compound  space group  system  functional  remark  result
monoclinic ZrO2  P21/c  vacancy of O, on the O site with 4 Zr neighbours at a mean 2.21 Å, net spin 1 μB at charge +1 and 0 μB at charge 0, in a metastable form at charge +1  DFT-r2SCAN  the host also self-traps holes; such barriers missed their lab check, and real ones can be far lower  classical hole capture barrier at charge 0 from the configuration coordinate diagram 1.44 eV; Eb (Marcus), hole capture, q = 0 1.36 eV
deprotonation of [MoO(H2O)5]²⁺ in water to give [Mo(OH)3(H2O)3]⁺ and H⁺  -  -  ωB97M-V/SMD//B3LYP-D4 with no outer waters and a literature proton hydration energy  this method missed its lab check; the method's mean absolute error on like measurements is 4.1 log units  dissociation constant (pKa, 25 °C) 0.6; standard Gibbs free energy change for the reaction at 25 °C 3.6 kJ/mol